Simulation summary

According to DFT (PBE), a sheet of VReSe2S2 has a mixing enthalpy ΔH$_{mix}$ with respect to VReS$_4$ and VReSe$_4$ in the same 2D structure of -2.094 meV atom⁻¹.